HSE06 hybrid DFT predicts that O-site N with added H close to the a-Al₂O₃/a-InGa₃Zn₂O₈ interface (2.5 Å into the amorphous InGa3Zn2O8 from interface 1) (remark: one site in one model; the passivant doesn't stay bonded at the defect) has a spin-only total magnetic moment of the supercell, charge state +2 of 0.00 μB.
RPBE-D3(0) on r²SCAN+rVV10 geometries predicts that one O atom on free-standing graphene with a single C vacancy whose 3 rim atoms are replaced by N (at the transition state for passing through) (remark: bonds of the sheet break open) has a M_tot (spin) of 0.97 μB.
HSE06 hybrid DFT predicts that an As dangling bond, backed by one As, one Ga and one In, where Se replaces the As, near the interface of Al₂O₃ on In₀.₅Ga₀.₅As(001) with As termination (0.9 Å into the In0.5Ga0.5As from interface 1, the upper As-terminated (001) face of In0.5Ga0.5As against Al2O3) (remark: one site in one model) has a spin-only total magnetic moment of the supercell, charge state 0 of 0.00 μB, a closest-neighbor bond length of the Se atom, to As, charge state 0 of 2.518 Å and a net atomic charge on the Se atom from IAO population analysis, charge state 0 of -0.15 e.
HSE06 hybrid DFT gives a NH-decorated O vacancy near the interface of orthorhombic HfO₂(100) on an amorphous SiO₂ layer (0.3 Å into the orthorhombic HfO2 from interface 1) (remark: one site in one model) a spin-only total magnetic moment of the supercell, charge state 0 of 0.00 μB.
HSE06 hybrid DFT gives O-site N with added H close to the a-Al₂O₃/a-InGaZn₄O₇ interface (0.3 Å into the amorphous Al2O3 from interface 1) (remark: one site in one model) a spin-only total magnetic moment of the supercell, charge state -1 of 1 μB and a max. Hirshfeld spin per atom (N, q = -1) of 0.57 μB.
rev-vdW-DF2 on r²SCAN+rVV10 geometries gives one F atom on free-standing graphene with a four-atom hole (one C and its three neighbours) whose 6 rim atoms each carry one H (where it lands) a M_tot (spin) of 1 μB.
HSE06-D3(BJ) on r²SCAN+rVV10 geometries gives a single fluorine atom on a suspended single-layer 1H-MoS₂ membrane with one sulfur atom missing from its upper side (at the transition state for passing through) (remark: bonds of the sheet break open) a M_tot (spin) of 1 μB, a size of the largest atomic magnetic moment antiparallel to the main moment, integrated over its PAW sphere of 0.71 μB, a largest local magnetic moment (magnitude, within the PAW sphere) of 0.73 μB and a calculated electronic bandgap at the Gamma point (periodic sheet, 80 atoms) of 0.89 eV.
HSE06 hybrid DFT gives an N dangling bond (backed by two Si) with S in place of the N near the interface of SiO2 on Si3N4 (4.4 Å into the amorphous Si3N4 from interface 1) (remark: one site in one model) a spin-only total magnetic moment of the supercell, charge state +1 of 1 μB, a closest-neighbor bond length of the S atom, to Si, charge state +1 of 2.105 Å, a net atomic charge on the S atom from IAO population analysis, charge state +1 of -0.27 e and a max. Hirshfeld spin per atom (S, q = +1) of 0.71 μB.
HSE06 hybrid DFT gives an O vacancy with Mg in place of Hf beside it near the interface of amorphous HfO2 on amorphous In2O3 (0.6 Å into the amorphous In2O3 from interface 1) (remark: one site in one model) a spin-only total magnetic moment of the supercell, charge state +1 of 1 μB and a max. Hirshfeld spin per atom (O, q = +1) of 0.58 μB.
HSE06 hybrid DFT gives interstitial O near the a-HfO₂/a-InGa₃Zn₂O₈ interface (4.1 Å into the amorphous HfO2 from interface 2, bonded to 2 Hf + 1 O at charge 0, bonded to 5 Hf at charge -2) (remark: one site in one model; its depth differs with its charge) a spin-only total magnetic moment of the supercell, charge state -2 of 0.00 μB, a closest-neighbor bond length of the O atom, to Hf, charge state -2 of 2.119 Å and a net atomic charge on the O atom from IAO population analysis, charge state -2 of -0.79 e.
HSE06 hybrid DFT gives In_Si point defect close to the interface of amorphous SiO₂ on amorphous InGaZnO₄ (1.4 Å into the amorphous SiO2 from interface 1, at a site bonded to 4 O) (remark: one site in one model) a spin-only total magnetic moment of the supercell, charge state +1 of 2 μB, a closest-neighbor bond length of the In atom, to O, charge state +1 of 1.939 Å, a net atomic charge on the In atom from IAO population analysis, charge state +1 of 1.28 e and a max. Hirshfeld spin per atom (O, q = +1) of 0.84 μB.
HSE06 hybrid DFT gives interstitial O near the SiO₂/Si₀.₇₅Ge₀.₂₅(110) interface, with the Si₀.₇₅Ge₀.₂₅ strained to Si (8.7 Å into the Si0.75Ge0.25 from interface 1, bonded to 2 Si at charge 0) (remark: one site in one model) a spin-only total magnetic moment of the supercell, charge state 0 of 0.00 μB, a closest-neighbor bond length of the O atom, to Si, charge state 0 of 1.613 Å and a net atomic charge on the O atom from IAO population analysis, charge state 0 of -0.92 e.
HSE06 hybrid DFT gives V_O near the a-ZrO₂/a-Al₂O₃ interface (0.1 Å into the amorphous Al2O3 from interface 1, at a site bonded to 2 Al + 1 Zr) (remark: one site in one model) a spin-only total magnetic moment of the supercell, charge state -2 of 0.00 μB and a d_min(Al–Al) across the vacancy, q = -2 of 2.56 Å.
HSE06 hybrid DFT gives a missing In atom near the HfO₂/InAs(001) interface, In-terminated on the InAs side (3.5 Å into the InAs from interface 2, the lower cation-terminated (001) face of InAs against HfO2, at a site bonded to 4 As) (remark: one site in one model) a spin-only total magnetic moment of the supercell, charge state -3 of 0.00 μB and a d_min(As–As) across the vacancy, q = -3 of 3.55 Å.
HSE06 hybrid DFT predicts that interstitial H near the interface of HfO2/SiO2 on Si0.75Ge0.25(001) strained to Si (0.3 Å into the amorphous SiO2 from interface 4, the lower (001) face of Si0.75Ge0.25 against SiO2, bonded to 1 O at charge +1, bonded to 1 Si at charge -1) (remark: one site in one model; its depth differs with its charge) has a spin-only total magnetic moment of the supercell, charge state +1 of 0.00 μB, a closest-neighbor bond length of the H atom, to O, charge state +1 of 0.976 Å and a net atomic charge on the H atom from IAO population analysis, charge state +1 of 0.40 e.
HSE06 hybrid DFT predicts that an O vacancy with added N near the interface of SiO2 on the polar faces of 4H-SiC (0.7 Å into the amorphous SiO2 from interface 2, the C face, (000-1), of 4H-SiC against SiO2) (remark: one site in one model) has a spin-only total magnetic moment of the supercell, charge state +1 of 0.00 μB, a closest-neighbor bond length of the N atom, to C, charge state +1 of 1.316 Å and a net atomic charge on the N atom from IAO population analysis, charge state +1 of -0.55 e.
HSE06 hybrid DFT predicts that B on Si's site with added H near the interface of SiO2 on Si(001) (model 3) (1.8 Å into the Si from interface 1) (remark: one site in one model; the defect moves or rebonds away from this site; its depth differs with its charge) has a spin-only total magnetic moment of the supercell, charge state -2 of 0.00 μB.
HSE06 hybrid DFT gives Zn on Al's site near the interface of amorphous Al2O3 on amorphous In3GaZn2O8 (0.3 Å into the amorphous In3GaZn2O8 from interface 1, at a site bonded to 5 O) (remark: one site in one model) a spin-only total magnetic moment of the supercell, charge state -1 of 0.00 μB, a closest-neighbor bond length of the Zn atom, to O, charge state -1 of 1.896 Å and a net atomic charge on the Zn atom from IAO population analysis, charge state -1 of 1.53 e.
HSE06 hybrid DFT gives an O vacancy near the interface of SiO₂ deposited on the polar faces of Al₀.₂₅Ga₀.₇₅N (5.6 Å into the amorphous SiO2 from interface 1, the metal face, (0001), of Al0.25Ga0.75N against SiO2, at a site bonded to 2 Si) (remark: one site in one model) a spin-only total magnetic moment of the supercell, charge state +2 of 0.00 μB and a d_min(Si–Si) across the vacancy, q = +2 of 6.37 Å.
HSE06 hybrid DFT predicts that V_O near the orthorhombic HfO₂(100)/amorphous Al₂O₃ interface (0.8 Å into the orthorhombic HfO2 from interface 1, at a site bonded to 1 Al + 2 Hf) (remark: one site in one model) has a spin-only total magnetic moment of the supercell, charge state 0 of 0.00 μB and a shortest interatomic distance across the vacant site, Al-Hf, for charge state q = 0 of 2.89 Å.
HSE06 hybrid DFT gives V_O near the a-La₂O₃/a-SiO₂ interface (1.6 Å into the amorphous SiO2 from interface 1, at a site bonded to 2 Si) (remark: one site in one model) a spin-only total magnetic moment of the supercell, charge state +1 of 1 μB, a d_min(Si–Si) across the vacancy, q = +1 of 3.75 Å and a max. Hirshfeld spin per atom (Si, q = +1) of 0.58 μB.
HSE06 hybrid DFT predicts that a single Si vacancy in the near-interface region of Si₂N₂O on (001)-oriented Si (9.0 Å into the Si from interface 2, at a site bonded to 4 Si) (remark: one site in one model) has a spin-only total magnetic moment of the supercell, charge state +2 of 0.00 μB and a d_min(Si–Si) across the vacancy, q = +2 of 3.64 Å.
HSE06 hybrid DFT gives W_In point defect close to the interface of amorphous HfO₂ on amorphous In₃GaZn₂O₈ (0.7 Å into the amorphous In3GaZn2O8 from interface 2, at a site bonded to 6 O) (remark: one site in one model) a spin-only total magnetic moment of the supercell, charge state +2 of 1 μB, a closest-neighbor bond length of the W atom, to O, charge state +2 of 1.757 Å, a net atomic charge on the W atom from IAO population analysis, charge state +2 of 1.82 e and a max. Hirshfeld spin per atom (W, q = +2) of 0.78 μB.
HSE06 hybrid DFT gives a Si dangling bond (backed by three N) with the Si replaced by Sb, near the interface of Si₃N₄ on the polar faces of GaN (5.1 Å into the amorphous Si3N4 from interface 2, the N face, (000-1), of GaN against Si3N4) (remark: one site in one model) a spin-only total magnetic moment of the supercell, charge state +2 of 0.00 μB, a closest-neighbor bond length of the Sb atom, to N, charge state +2 of 1.983 Å and a net atomic charge on the Sb atom from IAO population analysis, charge state +2 of 1.24 e.
r2SCAN meta-GGA gives amorphous SiOₓ (x = 1.5) containing one interstitial Y atom (charge +3, mean over cells' lowest sites) (remark: the glass is a bond-switching model) a total spin moment of the cell of 0.0 μB.
HSE06 hybrid DFT gives N_O point defect close to the interface of amorphous HfO₂ on amorphous InGaZn₄O₇ (0.8 Å into the amorphous InGaZn4O7 from interface 2, at a site bonded to 1 Hf + 1 In + 2 Zn) (remark: one site in one model) a spin-only total magnetic moment of the supercell, charge state +4 of 1 μB, a closest-neighbor bond length of the N atom, to O, charge state +4 of 1.320 Å, a net atomic charge on the N atom from IAO population analysis, charge state +4 of 0.08 e and a max. Hirshfeld spin per atom (N, q = +4) of 0.52 μB.
HSE06 hybrid DFT gives 2 H added to a regular Si-Si bond near the interface of SiO₂ on Si-strained Si₀.₅Ge₀.₅(001) (1.6 Å into the Si0.5Ge0.5 from interface 1) (remark: one site in one model; its depth differs with its charge) a spin-only total magnetic moment of the supercell, charge state 0 of 0.00 μB.
HSE06 hybrid DFT predicts that oxygen vacancy (V_O) in the vicinity of the HfO₂/GaN(0001) interface (3.9 Å into the amorphous HfO2 from interface 2, the N face, (000-1), of GaN against HfO2, at a site bonded to 4 Hf) (remark: one site in one model; the defect moves or rebonds away from this site) has a spin-only total magnetic moment of the supercell, charge state +2 of 0.00 μB and a d_min(Hf–Hf) across the vacancy, q = +2 of 3.32 Å.
HSE06+D3(BJ) gives a Mo vacancy near the interface of amorphous HfO2 on monolayer MoS2 (3.0 Å into the monolayer MoS2 from interface 1, at a site bonded to 6 S) (remark: one site in one model) a spin-only total magnetic moment of the supercell, charge state +4 of 0.00 μB and a d_min(S–S) across the vacancy, q = +4 of 2.08 Å.
HSE06 hybrid DFT predicts that interstitial oxygen close to the interface of o-Hf₀.₅Zr₀.₅O₂(100) with amorphous SiO₂ (1.6 Å into the orthorhombic Hf0.5Zr0.5O2 from interface 2, bonded to 2 Hf + 1 O + 1 Zr at charge +2, bonded to 1 Hf + 2 Zr at charge -2) (remark: one site in one model) has a spin-only total magnetic moment of the supercell, charge state 0 of 0.00 μB, a d(O–O), shortest bond of the O atom, q = 0 of 1.430 Å and a net atomic charge on the O atom from IAO population analysis, charge state 0 of -0.44 e.
HSE06 hybrid DFT predicts that interstitial O near the interface of amorphous Al2O3 on amorphous SiO2 (0.9 Å into the amorphous Al2O3 from interface 2, bonded to 4 Al at charge +2, bonded to 4 Al at charge -2) (remark: one site in one model; the defect moves or rebonds away from this site; a charge may be bound only by the small cell) has a spin-only total magnetic moment of the supercell, charge state -1 of 1 μB, a closest-neighbor bond length of the O atom, to Al, charge state -1 of 1.734 Å, a net atomic charge on the O atom from IAO population analysis, charge state -1 of -0.90 e and a max. Hirshfeld spin per atom (O, q = -1) of 0.56 μB.
HSE06 hybrid DFT predicts that Al₂O₃/Al₀.₂₅Ga₀.₇₅N(0001) with N_O near the interface (4.7 Å into the amorphous Al2O3 from interface 1, the Ga face, (0001), of Al0.25Ga0.75N against Al2O3, at a site bonded to 3 Al) (remark: one site in one model) has a spin-only total magnetic moment of the supercell, charge state -1 of 0.00 μB, a closest-neighbor bond length of the N atom, to Al, charge state -1 of 1.809 Å and a net atomic charge on the N atom from IAO population analysis, charge state -1 of -1.14 e.